(0001)-oriented wurtzite Al0.67Sc0.33N between shorted (111)-oriented platinum electrodes, 8 cation planes thick, ordered alloy with zigzag chains of the rarer cation, fcc Pt strained to fit the film, abrupt single-domain model, with Mg in place of all the outermost cations at its top interface, polarized away from the top interface, planes counted from the interface that the polarization points away from by r2SCAN+rVV10 (remark: not checked against measurements) -> layer-projected DOS at the Fermi energy, cation layer 1 0.015 per eV per cation, layer-projected DOS at the Fermi energy, cation layer 2 0.0016 per eV per cation, layer-projected DOS at the Fermi energy, cation layer 3 0.00037 per eV per cation, layer-projected DOS at the Fermi energy, cation layer 4 9.8e-05 per eV per cation, layer-projected DOS at the Fermi energy, cation layer 5 0.00033 per eV per cation, layer-projected DOS at the Fermi energy, cation layer 6 0.00074 per eV per cation
(0001)-oriented wurtzite Zn0.67Mg0.33O between shorted (111)-oriented iridium electrodes, thickness 8 cation layers, zigzag-chain ordering of the minority cation, fcc-Ir strained to the film's in-plane lattice, single domain, abrupt interfaces, P pointing from the first layer to the last by r2SCAN+rVV10 (remark: not checked against measurements) -> layer-projected DOS at the Fermi energy, cation layer 1 0.046 per eV per cation, layer-projected DOS at the Fermi energy, cation layer 2 0.0022 per eV per cation, layer-projected DOS at the Fermi energy, cation layer 3 0.00035 per eV per cation, layer-projected DOS at the Fermi energy, cation layer 4 7.5e-05 per eV per cation, layer-projected DOS at the Fermi energy, cation layer 5 5.9e-05 per eV per cation, layer-projected DOS at the Fermi energy, cation layer 6 0.00066 per eV per cation
a shorted capacitor of polar (Pca21) Hf0.5Zr0.5O2 (111) between Ru(0001) electrodes, 6 cation planes thick, ordered alloy, hcp Ru strained to fit the film, abrupt single-domain model, polarization counted from cubic fluorite, polarized from bottom to top, with one O vacancy just under cation plane 3 from the bottom (by its place in the cubic fluorite), on a site that is fourfold in the bulk, one per 45 Å², neutral cell, planes counted from the interface that the polarization points away from by r2SCAN+rVV10 (remark: not checked against measurements) -> layer-projected DOS at the Fermi energy, cation layer 1 0.093 per eV per cation, layer-projected DOS at the Fermi energy, cation layer 2 0.11 per eV per cation, layer-projected DOS at the Fermi energy, cation layer 3 0.17 per eV per cation, layer-projected DOS at the Fermi energy, cation layer 4 0.0038 per eV per cation, layer-projected DOS at the Fermi energy, cation layer 5 0.0066 per eV per cation, layer-projected DOS at the Fermi energy, cation layer 6 0.13 per eV per cation
short-circuited NiAl/KNbO3/NiAl (001) heterostructure with Ni-terminated NiAl and with KNbO3 in the tetragonal P4mm phase, tFE = 17 cation layers, NbO2-terminated, NiAl (CsCl type) strained to the FE lattice, sharp interfaces, single domain, layer index starting at the interface at the tail of P by r2SCAN+rVV10 (remark: not checked against measurements) -> layer-projected DOS at the Fermi energy, cation layer 1 0.41 per eV per cation, layer-projected DOS at the Fermi energy, cation layer 2 0.0062 per eV per cation, layer-projected DOS at the Fermi energy, cation layer 3 0.050 per eV per cation, layer-projected DOS at the Fermi energy, cation layer 4 0.00074 per eV per cation, layer-projected DOS at the Fermi energy, cation layer 5 0.014 per eV per cation, layer-projected DOS at the Fermi energy, cation layer 6 0.00038 per eV per cation
(0001)-oriented wurtzite Al0.67Sc0.33N between shorted (111)-oriented aluminum electrodes, 8 cation planes thick, ordered alloy with zigzag chains of the rarer cation, fcc Al strained to fit the film, abrupt single-domain model, with 1 N removed and 1 O added for each outermost cation at its top interface, polarized away from the top interface, planes counted from the interface that the polarization points away from by r2SCAN+rVV10 (remark: not checked against measurements) -> layer-projected DOS at the Fermi energy, cation layer 1 0.074 per eV per cation, layer-projected DOS at the Fermi energy, cation layer 2 0.0024 per eV per cation, layer-projected DOS at the Fermi energy, cation layer 3 0.00042 per eV per cation, layer-projected DOS at the Fermi energy, cation layer 4 7.6e-05 per eV per cation, layer-projected DOS at the Fermi energy, cation layer 5 0.00013 per eV per cation, layer-projected DOS at the Fermi energy, cation layer 6 0.00055 per eV per cation
a shorted capacitor of polar (Pca21) Hf0.5Zr0.5O2 (001) between Ti-ended TiN(111) electrodes, 8 cation planes thick, ordered alloy, rock-salt TiN strained to fit the film, abrupt single-domain model, polarization counted from cubic fluorite, with 1/2 O added for each outermost cation at its top interface, polarized away from the top interface, planes counted from the interface that the polarization points away from by r2SCAN+rVV10 (remark: not checked against measurements; the film became distorted at an interface) -> layer-projected DOS at the Fermi energy, cation layer 1 0.11 per eV per cation, layer-projected DOS at the Fermi energy, cation layer 2 0.012 per eV per cation, layer-projected DOS at the Fermi energy, cation layer 3 0.0013 per eV per cation, layer-projected DOS at the Fermi energy, cation layer 4 0.00041 per eV per cation, layer-projected DOS at the Fermi energy, cation layer 5 0.0019 per eV per cation, layer-projected DOS at the Fermi energy, cation layer 6 0.020 per eV per cation
a shorted capacitor of tetragonal (P4mm) KNbO3 (001) between Rh(001) electrodes, 17 cation planes thick, ending in KO, fcc Rh strained to fit the film, abrupt single-domain model, planes counted from the interface that the polarization points away from by r2SCAN+rVV10 (remark: not checked against measurements) -> layer-projected DOS at the Fermi energy, cation layer 1 0.048 per eV per cation, layer-projected DOS at the Fermi energy, cation layer 2 0.034 per eV per cation, layer-projected DOS at the Fermi energy, cation layer 3 0.00096 per eV per cation, layer-projected DOS at the Fermi energy, cation layer 4 0.0021 per eV per cation, layer-projected DOS at the Fermi energy, cation layer 5 3.1e-05 per eV per cation, layer-projected DOS at the Fermi energy, cation layer 6 0.00018 per eV per cation
ferroelectric Pca2_1 Hf0.5Zr0.5O2(001) film sandwiched between W(110) electrodes under short-circuit conditions, 8 cation planes thick, ordered alloy, bcc W strained to fit the film, abrupt single-domain model, polarization counted from cubic fluorite, polarized from bottom to top, with one O moved from the film's outermost layer into the electrode at the bottom interface, one per 79 Å², neutral cell, planes counted from the interface that the polarization points away from by r2SCAN+rVV10 (remark: not checked against measurements; the moved atom left the layer that it was put in) -> layer-projected DOS at the Fermi energy, cation layer 1 0.11 per eV per cation, layer-projected DOS at the Fermi energy, cation layer 2 0.0056 per eV per cation, layer-projected DOS at the Fermi energy, cation layer 3 0.00031 per eV per cation, layer-projected DOS at the Fermi energy, cation layer 4 2.8e-05 per eV per cation, layer-projected DOS at the Fermi energy, cation layer 5 4.6e-05 per eV per cation, layer-projected DOS at the Fermi energy, cation layer 6 0.00057 per eV per cation
(0001)-oriented wurtzite Al0.67Sc0.33N between short-circuited aluminum-terminated IrAl(001) electrodes, 8 cation planes thick, ordered alloy with zigzag chains of the rarer cation, CsCl-type IrAl strained to fit the film, abrupt single-domain model, planes counted from the interface that the polarization points away from by r2SCAN+rVV10 (remark: not checked against measurements; the electrode is strained by up to 5.7%) -> layer-projected DOS at the Fermi energy, cation layer 1 0.075 per eV per cation, layer-projected DOS at the Fermi energy, cation layer 2 0.0038 per eV per cation, layer-projected DOS at the Fermi energy, cation layer 3 0.0012 per eV per cation, layer-projected DOS at the Fermi energy, cation layer 4 0.00016 per eV per cation, layer-projected DOS at the Fermi energy, cation layer 5 0.00012 per eV per cation, layer-projected DOS at the Fermi energy, cation layer 6 0.00066 per eV per cation
short-circuited TiN(001)/PbTiO3(001)/TiN(001) heterostructure with PbTiO3 in the tetragonal P4mm phase, 17 cation planes thick, ending in TiO2, rock-salt TiN strained to fit the film, abrupt single-domain model, planes counted from the interface that the polarization points away from by r2SCAN+rVV10 (remark: not checked against measurements; the electrode is strained by up to 8.1%) -> layer-projected DOS at the Fermi energy, cation layer 1 0.095 per eV per cation, layer-projected DOS at the Fermi energy, cation layer 2 0.0024 per eV per cation, layer-projected DOS at the Fermi energy, cation layer 3 0.16 per eV per cation, layer-projected DOS at the Fermi energy, cation layer 4 0.0020 per eV per cation, layer-projected DOS at the Fermi energy, cation layer 5 0.19 per eV per cation, layer-projected DOS at the Fermi energy, cation layer 6 0.0025 per eV per cation
orthorhombic (Pca2_1) HfO2(001) ferroelectric capacitor with Mo-terminated MoN(0001) electrodes at zero bias, 8 cation monolayers, NiAs-structured MoN epitaxially strained to the film, atomically sharp interfaces, single domain, P measured from cubic fluorite, layers counted from the interface P points away from by r2SCAN+rVV10 (remark: not checked against measurements; the electrode is strained by up to 5.7%) -> layer-projected DOS at the Fermi energy, cation layer 1 0.094 per eV per cation, layer-projected DOS at the Fermi energy, cation layer 2 0.0062 per eV per cation, layer-projected DOS at the Fermi energy, cation layer 3 0.00030 per eV per cation, layer-projected DOS at the Fermi energy, cation layer 4 2.4e-05 per eV per cation, layer-projected DOS at the Fermi energy, cation layer 5 2.9e-05 per eV per cation, layer-projected DOS at the Fermi energy, cation layer 6 0.00041 per eV per cation
Mo(110)/ZrO2(100)/Mo(110) heterostructure in short circuit with ZrO2 in the P42/nmc phase, 8 cation planes thick, clamped to the polar phase's lattice, pseudocubic indices, fourfold axis in the plane along the polar phase's long axis, bcc Mo strained to fit the film, abrupt single-domain model, planes counted from an interface, mean of both sides by r2SCAN+rVV10 (remark: not checked against measurements) -> layer-projected DOS at the Fermi energy, cation layer 1 0.175 per eV per cation, layer-projected DOS at the Fermi energy, cation layer 2 0.0115 per eV per cation, layer-projected DOS at the Fermi energy, cation layer 3 0.000745 per eV per cation, layer-projected DOS at the Fermi energy, cation layer 4 7.5e-05 per eV per cation
(0001)-oriented wurtzite Al0.75Y0.25N between short-circuited silicon-terminated CoSi2(111) electrodes, 8 cation planes thick, ordered alloy with zigzag chains of the rarer cation, fluorite-type CoSi2 strained to fit the film, abrupt single-domain model, planes counted from the interface that the polarization points away from by r2SCAN+rVV10 (remark: not checked against measurements; an electrode reconstructed) -> layer-projected DOS at the Fermi energy, cation layer 1 0.0088 per eV per cation, layer-projected DOS at the Fermi energy, cation layer 2 0.00092 per eV per cation, layer-projected DOS at the Fermi energy, cation layer 3 0.00011 per eV per cation, layer-projected DOS at the Fermi energy, cation layer 4 2.2e-05 per eV per cation, layer-projected DOS at the Fermi energy, cation layer 5 6.6e-05 per eV per cation, layer-projected DOS at the Fermi energy, cation layer 6 0.00049 per eV per cation
(0001)-oriented wurtzite AlN between short-circuited silicon-terminated NiSi2(111) electrodes, 8 cation planes thick, fluorite-type NiSi2 strained to fit the film, abrupt single-domain model, planes counted from the interface that the polarization points away from by r2SCAN+rVV10 (remark: not checked against measurements; the electrode is strained by up to 5.8%; an electrode reconstructed) -> layer-projected DOS at the Fermi energy, cation layer 1 0.0018 per eV per cation, layer-projected DOS at the Fermi energy, cation layer 2 0.00024 per eV per cation, layer-projected DOS at the Fermi energy, cation layer 3 2.4e-05 per eV per cation, layer-projected DOS at the Fermi energy, cation layer 4 5.1e-06 per eV per cation, layer-projected DOS at the Fermi energy, cation layer 5 2.9e-05 per eV per cation, layer-projected DOS at the Fermi energy, cation layer 6 0.00017 per eV per cation
ferroelectric Pca2_1 Hf0.5Zr0.5O2(001) film sandwiched between Rh(110) electrodes under short-circuit conditions, 8 cation planes thick, ordered alloy, fcc Rh strained to fit the film, abrupt single-domain model, polarization counted from cubic fluorite, polarized from bottom to top, with one O moved from the film's outermost layer into the electrode at the top interface, one per 79 Å², neutral cell, planes counted from the interface that the polarization points away from by r2SCAN+rVV10 (remark: not checked against measurements) -> layer-projected DOS at the Fermi energy, cation layer 1 0.047 per eV per cation, layer-projected DOS at the Fermi energy, cation layer 2 0.0043 per eV per cation, layer-projected DOS at the Fermi energy, cation layer 3 0.00023 per eV per cation, layer-projected DOS at the Fermi energy, cation layer 4 1.8e-05 per eV per cation, layer-projected DOS at the Fermi energy, cation layer 5 3.6e-05 per eV per cation, layer-projected DOS at the Fermi energy, cation layer 6 0.00047 per eV per cation
ferroelectric Pca2_1 ZrO2(111) film sandwiched between Ru(0001) electrodes under short-circuit conditions, 6 cation planes thick, hcp Ru strained to fit the film, abrupt single-domain model, polarization counted from cubic fluorite, polarized from bottom to top, with one O vacancy in the outermost layer at the top interface, one per 46 Å², neutral cell, planes counted from the interface that the polarization points away from by r2SCAN+rVV10 (remark: not checked against measurements) -> layer-projected DOS at the Fermi energy, cation layer 1 0.092 per eV per cation, layer-projected DOS at the Fermi energy, cation layer 2 0.0049 per eV per cation, layer-projected DOS at the Fermi energy, cation layer 3 0.00028 per eV per cation, layer-projected DOS at the Fermi energy, cation layer 4 0.00038 per eV per cation, layer-projected DOS at the Fermi energy, cation layer 5 0.0075 per eV per cation, layer-projected DOS at the Fermi energy, cation layer 6 0.15 per eV per cation